Computed values

uncovered Ru(0001) compared with a SiOCH surrogate, methylated amorphous SiO2 carrying 2.8 Si-bound CH3 and 1.4 OH per nm², initial uptake of bis(2,4-dimethylpentadienyl)ruthenium after the inhibitor (dimethylamino)trimethylsilane (100 Pa; a full layer wherever it stays), P_prec = 10 Pa by transition-state theory on optB88-vdW//r²SCAN+rVV10 (no better than guessing on published processes) (remark: r2SCAN+rVV10 missed its lab check on sticking probabilities; first steps on ideal surfaces, not a film's selectivity; one patch of a glass that a learned potential made; the slab may have a lower form; this approach missed its lab check on selectivity; uptake on Ru(0001) may be too high) → base-10 logarithm of the uptake rate on Ru(0001) relative to SiOCH at 150 °C -1.2, base-10 logarithm of the uptake rate on Ru(0001) relative to SiOCH at 250 °C -1.3, base-10 logarithm of the uptake rate on Ru(0001) relative to SiOCH at 350 °C -1.4